formula; space group; case; theory; remark; result; measured
amorphous Ta2O5 with 4.7 OH per nm²; -; "reaction O-H* + Ru(EtCp)2 → O-Ru(EtCp)* + EtCpH (Ru(EtCp)2 = bis(ethylcyclopentadienyl)ruthenium) at a full inhibitor layer of aniline (bound by aniline + OH* → C6H6N* + H2O; 3.9 per nm²), less one molecule per cell,, 1.27 nm² cell, gas at 10 Pa"; transition-state theory on HSE06-D3(BJ)//r2SCAN+rVV10; "not checked against measurements; crowded by its periodic images; from a constrained structure, not a true saddle; one patch of a glass that a learned potential made; the slab has a lower form; with estimated vibrations"; "activation energy for reaction out of the adsorbed state from the Arrhenius equation at 250 °C 1.28 eV; base-10 logarithm of the unimolecular rate constant from the adsorbed state in s⁻¹ at 250 °C -0.3; log10 of the forward turnover frequency in s⁻¹ at 250 °C, neglecting the reverse reaction -8.5"; -
SnCl₂⁻ + H₂O⁺ ion-pair channel of gas-phase SnCl₂(OH₂) under electron impact; -; -; PBE0-D3(BJ)//ωB97X-D3(BJ); not checked against measurements; thermodynamic threshold energy at 0 K 11.43 eV; -
coincidence interface of Ru(0001) with N-terminated wurtzite AlN(000-1); -; 4:3 coincidence cell, rotation angle 30°, AlN strained by 0.5% and 0.5%; r2SCAN+rVV10; "the same calculation in r2SCAN missed its lab check; an idealized interface"; adhesion work 4.11 J/m^2; -
gas-phase dissociative electron attachment e⁻ + TeCl(OEt) → Te(OEt) + Cl⁻; -; -; B2GP-PLYP-D3(BJ)//ωB97X-D3(BJ); not checked against measurements; thermodynamic threshold energy at 0 K -0.82 eV; -
pristine Ru(0001); -; "reaction RuCpEt(CO)2 → Ru(C5H5)Et(CO)* + CO* (RuCpEt(CO)2 = dicarbonyl(cyclopentadienyl)(ethyl)ruthenium) at a full inhibitor layer of bis(dimethylamino)dimethylsilane (bound by SiMe2(NMe2)2 → SiC6H17N2* + ½ H2; 1.9 per nm²), less one molecule per cell,, A = 1.57 nm² per cell"; r2SCAN+rVV10; an unconfirmed saddle; partial charge of the reacting C atom at the transition state from Bader analysis 0.73 e; -
zinc selenide (ZnSe); -; Al(Zn) defect; DD-RSH-CAM + a hydrogenic model with r2SCAN's band mass; this method missed its lab check; "(+/0) thermodynamic transition level above the valence band edge 3.06 eV; (+/0) thermodynamic transition level below the conduction band edge 0.02 eV"; ZnSe (F-43m): defect level below the conduction band = 25.7 meV (for Al, donor, Zn site), defect level below the conduction band = 26.3 meV (for Al, donor, Zn site)
cubic Laves phase TiCr₂; -; single-crystalline, (111) top surface, I ∥ [101̄], specularity parameter p = 0 at all surfaces; r2SCAN + a Boltzmann size-effect model; "not checked against measurements; its bulk resistivity comes from a calculation that missed its lab check"; "ρ(295 K) of a square wire, w = h = 5 nm 38.8 μΩ·cm; ρ(295 K) of a square wire, w = h = 10 nm 26.7 μΩ·cm; ρ(295 K) of a square wire, w = h = 20 nm 20.3 μΩ·cm"; -
H atom transfer from adsorbed CH₃CHCH₂ to the Si-terminated NiSi₂(111) surface, leaving CH₃CHCH*; -; -; harmonic transition-state theory on r2SCAN+rVV10//rev-vdW-DF2; the same calculation in rev-vdW-DF2 missed its lab check on barriers; "200 °C forward rate constant, log10(k/s⁻¹) 0.1; 300 °C forward rate constant, log10(k/s⁻¹) 2.4; 400 °C forward rate constant, log10(k/s⁻¹) 4.0; log10 of the reverse rate constant in s⁻¹ at 300 °C, per site at unit coverages 1.9; log₁₀ of the surface reaction probability per collision from the gas phase at 300 °C -5.2"; -
TiCl₂(NC₄H₈)⁺ formation from gas-phase TiCl₃(NC₄H₈) (e⁻ + TiCl₃(NC₄H₈) → TiCl₂(NC₄H₈)⁺ + Cl + 2e⁻); -; ligand: pyrrolidino; B2GP-PLYP-D3(BJ)//ωB97X-D3(BJ); not checked against measurements; thermodynamic threshold energy at 0 K 11.52 eV; -
gas-phase ligand exchange Ir(Me-amd)(CO)2 + BH3 → IrH(CO)2 + BH2N(C(CH3)(NCH3))(CH3); -; Me-amd: N,N'-dimethylacetamidinate; transition-state theory with Eckart tunneling on ωB97M-V//ωB97X-D3(BJ); "not checked against measurements; in ωB97M-V at 300 °C it's limited by the products' separation, so only an upper bound; overstated, as the saddle lies below the reactants; the pair may be trapped as a complex"; "common logarithm of the high-pressure limiting rate coefficient in cm³ molecule⁻¹ s⁻¹ at 100 °C -11.9; common logarithm of the high-pressure limiting rate coefficient in cm³ molecule⁻¹ s⁻¹ at 200 °C -10.8; common logarithm of the high-pressure limiting rate coefficient in cm³ molecule⁻¹ s⁻¹ at 300 °C -10.1; common logarithm of the high-pressure limiting rate coefficient in cm³ molecule⁻¹ s⁻¹ at 400 °C -9.7"; -
wurtzite-type ZnO containing La at 4.17% of cation sites and charge-balancing cation vacancies at 2.08% of cation sites; -; cell and ions relaxed to zero stress, single Zn₄₅La₂O₄₈ SQS cell; DFT-r2SCAN; the same calculation in r2SCAN+rVV10 missed its lab check; "basal-plane high-frequency permittivity ε∞,11, 3 ∥ c 4.25; ε∞ (E ∥ c) 4.34"; -
Nb1 P1 Rh1; Pnma, No. 62; relaxed using the r2SCAN functional, b the shortest axis and c the longest; r2SCAN+SOC; -; specific Sharvin conductance, (111) plane 0.471 ×10¹⁵ S/m²; -
gas-phase dissociative ionization e⁻ + PH2(OiPr) → PH(OiPr)⁺ + H + 2 e⁻; -; -; CCSD(T)//ωB97X-D3(BJ); not checked against measurements; thermodynamic threshold energy at 0 K 10.80 eV; -
pristine W(110); -; "reaction Si(nPr)Cl3 → SiC3H7Cl* + Cl* + Cl* (in which further bonds part too; Si(nPr)Cl3 = trichloro(propyl)silane), A = 1.13 nm² per cell"; optB88-vdW//r2SCAN+rVV10; "r2SCAN+rVV10 missed its lab check on barriers; a lower path may exist"; "Ea from the adsorbed state 0.43 eV; TS energy relative to separated reactants -0.46 eV"; -
wurtzite GaN with Gd on 33.3% of the cation sites; -; (0001) film at +1% biaxial strain, one quasi-random Ga32Gd16N48 cell; HSE06 on r2SCAN+rVV10 geometries; "this method missed its lab check; 4f levels left out"; calculated bandgap (counting any defect levels) 2.84 eV; -
(0001)-oriented α-Al₂O₃ with a hydroxylated surface (15.3 bridging OH sites/nm²); -; "band of the skeletal bend at CH bonded to two C and Hf (the lower in wavenumber of 2 such; one mode per cell) at the reacting site after the step O-H* + Hf(MeCp)2Me(OMe) → O-Hf(MeCp)2(OMe)* + CH4, in-plane cell area of 1.4 nm²"; DFT-PBEsol; "such values missed their lab check in r2SCAN+rVV10; the product may have lower forms"; harmonic vibrational frequency 607 cm^-1; -